Computed values

Within r2SCAN+rVV10, Ag₂HfCl₆ (P3̄1c) is found to have a modulus of elasticity in shear of 9 GPa and a modulus of elasticity in tension of 26 GPa.
Within r²SCAN, Be₃B₂O₆ (C2) is found to have a modulus of elasticity in shear of 163 GPa and a modulus of elasticity in tension of 393 GPa.
Ca₂LaF₇ (I4/mmm) was studied in HSE06, where its volume equals 13.1 Å3/atom.
Within r²SCAN, Li8GdCu (P4/mmm) is found to have a net spin moment of 0.00 μB/atom.
LiAlSiS4 (I-4) was studied in PBE, where its volume equals 21.3 Å3/atom.
Ti₃Ni₃GaSi₂ (P6̄2m) (pair: Ga Si) was studied in PET-OMATPES, in a cluster expansion on structures that the potential relaxed and DFT didn't (remark: or higher), where its temperature at which the structure becomes fully disordered in a cluster expansion trained on machine-learning potential energies equals 4000 K.
Within r2SCAN with spin-orbit coupling, SrPb₂TeO₆ (R3̄) is found to have a VBM spin splitting (r2SCAN) of 0.000 meV, an αR (VBM, r2SCAN) of 0.00 eV Å, a spin splitting at the bottom of the conduction band with the r2SCAN meta-GGA of 0.000 meV, a r2SCAN Rashba coefficient αR at the CBM of 0.00 eV Å and a valley splitting energy at the top of the valence band with the r2SCAN meta-GGA of 0.000 meV.
Within r2SCAN+rVV10, MnNb₂S₄ (Pc) is found to have an energy change from FM to the most stable non-FM ordering of -35.2 meV per magnetic atom.